Formula; Symmetry; System; Method; Remark; Result
La2MnPd3Sb4; C222; substitutional Ge on the Sb site (Ge_Sb) (site 2 of 3), site fraction 1/12; DFT-PBEsol; not the ground state; "density of states N(E) averaged over approximately EF ± 0.4 eV 0.545 states/eV per atom; spin polarization near the Fermi level -28.49 %; total magnetic moment per cell 11.31 Bohr magnetons; maximum local spin moment 3.560 Bohr magnetons"
HgZn3S3Se(11-20) surface; R3m; d_slab = 9.8 Å; HISS; -; IP 6.72 eV
Mg7ZnO8; Pmmm; substitutional N on the O site (N_O) (site 1 of 4), site fraction 1/16; WC; -; "total magnetic moment per cell 1 Bohr magnetons; maximum local spin moment 0.680 Bohr magnetons"
HfTi3Mn3Ir; Pmmm; -; HISS; doubtful: the cells may be in different spin or electronic states, so their differences needn't come from the stated change; magnetic moment per atom 0.21 μB/atom
Sc5Pt4Zn(110) surface; P4/mmm; d_slab = 9.4 Å; optB88-vdW; -; density of states N(E) averaged over approximately EF ± 0.2 eV 0.683 states/eV per atom
Zr2TiS3Se3; Cm; -; DFT (LDA); doubtful: it includes the strain energy of another functional's geometry; heat of formation -1.46 eV per atom
SrAl2As2; P63/mmc; (11-20) surface, 8.0 Å film; MACE-MPA-0 (machine-learned potential); -; specific surface energy 0.64 J/m^2
K4InBr5; I4/m; -; r²SCAN+D4; -; electron effective mass 0.52 m_e
NbNiAs(100) surface; Pnma; d_slab = 6.2 Å; TM; -; density of states N(E) averaged over approximately EF ± 0.2 eV 0.756 states/eV per atom
TaSn3S6Se2; -; neutral vacancy on the S sublattice (V_S) (site 3 of 6) in a sheet, 36-atom host supercell; EV93; -; density of states N(E) averaged over approximately EF ± 0.4 eV 0.224 states/eV per atom
ZrNb2C3; Immm; -; DFT-PBEsol; -; heat of formation -0.74 eV per atom
Cs2PtF4Cl2(100) surface; I4/mmm; d_slab = 3.5 Å; hybrid DFT (HSE06); -; calculated band-gap energy 3.95 eV